Simulation summary

According to LDA, I substituting for S (site 1 of 2) in a sheet of Pt3TeS4Se (1 in 16) (remark: doubtful: it includes the strain energy of another functional's geometry) has a substitution energy E_sub of 0.54 eV.

According to r2SCAN, a tin-on-antimony substitution in ordered ScAs0.5Sb0.5 [R-3m, #166] (1 in 7) has a substitution energy E_sub of 1.34 eV.

At the PBEsol level, a titanium-on-scandium substitution in AlNb2Sc [P4/mmm, #123] (1 in 8) shows a substitution energy E_sub of -0.24 eV.

According to r2SCAN, a silicon-on-nitrogen substitution in Al2As2InN [Cm, #8] (1 in 6) has a substitution energy E_sub of 2.16 eV.

According to r2SCAN, a scandium-on-hafnium substitution in HfPtSr [P4/nmm, #129] (1 in 8) has a substitution energy E_sub of -0.24 eV.

According to LDA, a bismuth-on-titanium substitution in NiAs-type STi (1 in 18) (remark: doubtful: it includes the strain energy of another functional's geometry) has a substitution energy E_sub of 6.44 eV.

According to HSE06, a strontium-on-barium substitution in Ba2BiO6Ta [C2/m, #12] (1 in 8) (remark: doubtful: it includes the strain energy of another functional's geometry) has a substitution energy E_sub of 0.06 eV.

At the PET-OMat-S+D3(BJ) (machine-learned potential) level, a bromine-on-sulfur substitution in Cu2HgS2Se2Sn [C2, #5] (1 in 8) shows a substitution energy E_sub of 0.32 eV.

At the MACE-MPA-0 (machine-learned potential) level, a tantalum-on-niobium substitution in Co9Nb2W [P4/mmm, #123] (1 in 8) shows a substitution energy E_sub of -0.35 eV.

According to HSE06, P substituting for Se in Hg3Se2Cl2 [I213] (1 in 8) (remark: doubtful: it includes the strain energy of another functional's geometry) has a substitution energy E_sub of 1.79 eV.

At the rMS-RPBEl level, Zn substituting for Ni (site 2 of 2) in TiNi4Al5 [P4/mmm] (1 in 16) (remark: doubtful: it includes the strain energy of another functional's geometry) shows a substitution energy E_sub of 1.46 eV.

According to LDA, a sulfur-on-tellurium substitution (next to 1 Ag and 3 Ga) in AgGaTe2 [R3m, #160] (1 in 14) has a substitution energy E_sub of -0.19 eV.

According to r²SCAN+SOC, a zirconium-on-hafnium substitution in GeHf3Si2Ti3 [P31m, #157] (1 in 9) (remark: doubtful: it includes the strain energy of another functional's geometry) has a substitution energy E_sub of -0.16 eV.

According to r²SCAN+rVV10, a rhenium-on-molybdenum substitution (site 1 of 3) in ordered W0.25Mo0.75S1.5Te0.5 [P3m1, #156] (1 in 9) has a substitution energy E_sub of 1.84 eV.

At the LDA level, a selenium-on-phosphorus substitution (site 2 of 2) in As3In8N3P2 [Pm, #6] (1 in 4) (remark: doubtful: it includes the strain energy of another functional's geometry) shows a substitution energy E_sub of -0.96 eV.

According to rev-vdW-DF2, Pb substituting for Sr (site 2 of 2) in Sr5Cu2O8 [I4/mmm] (1 in 15) (remark: doubtful: it includes the strain energy of another functional's geometry) has a substitution energy E_sub of 3.85 eV.

According to LAK, an arsenic-on-nitrogen substitution (site 1 of 3) in LaMg2N4Ta [Pmn2_1, #31] (1 in 16) (remark: doubtful: it includes the strain energy of another functional's geometry) has a substitution energy E_sub of 1.80 eV.

According to HSE06, a silver-on-gold substitution (next to 2 Au and 10 Cu) in Au3Cu13 [Amm2, #38] (1 in 6) has a substitution energy E_sub of 0.40 eV.

At the r2SCAN level, a manganese-on-magnesium substitution in Cu5Mg [P6/mmm, #191] (1 in 6) shows a substitution energy E_sub of 0.67 eV.

According to SOGGA11, an aluminum-on-mercury substitution (site 2 of 2) in ordered Cd0.25Hg0.75Te [P-4m2, #115] (1 in 12) has a substitution energy E_sub of -0.08 eV.

At the HSE06 level, Fe substituting for Mo in Mo2C [P-31m] (1 in 18) shows a substitution energy E_sub of 0.65 eV.

According to r²SCAN+D3(BJ)-ATM, an arsenic-on-oxygen substitution (site 5 of 5) in BaO3Ti [C222_1, #20] (1 in 18) has a substitution energy E_sub of 7.62 eV.

At the HSE06 level, a beryllium-on-magnesium substitution in Hg2MgTe3 [Imm2, #44] (1 in 5) (remark: doubtful: it includes the strain energy of another functional's geometry) shows a substitution energy E_sub of 1.30 eV.

At the PET-OMat-S (machine-learned potential) level, an antimony-on-selenium substitution in ReS6Se2Ta3 [Cm, #8] (1 in 4) (remark: doubtful: it includes the strain energy of another functional's geometry) shows a substitution energy E_sub of 1.93 eV.